DFT results

1. rhombohedral Cr3 Fe1 Mn2 O8 [No. 166]: a search for hops corrected in HSE06 (with a learned potential, which alone relaxed some or all structures) lowest barrier to long-range interstitial Cu migration with the HSE06 hybrid functional 0.331 eV
2. double perovskite Ba2InTaO6, ion: Cu, by: interstitial, directions: 1: a search for hops corrected in HSE06 (with a learned potential, which alone relaxed some or all structures) lowest barrier to long-range interstitial Cu migration with the HSE06 hybrid functional 1.02 eV
3. triclinic Ni1 O6 V2 [No. 2]: HSE06 (on a learned potential's structures, which DFT didn't relax again where its forces were small, with any size correction from that potential's own relaxations, and in HSE06's lattice) (remark: here with no correction for the supercell's size) lowest barrier to long-range interstitial Cu migration with the HSE06 hybrid functional 1.225 eV
4. G-type La2Si2O7: a search for hops corrected in HSE06 (with a learned potential, which alone relaxed some or all structures) lowest barrier to long-range interstitial Cu migration with the HSE06 hybrid functional 0.157 eV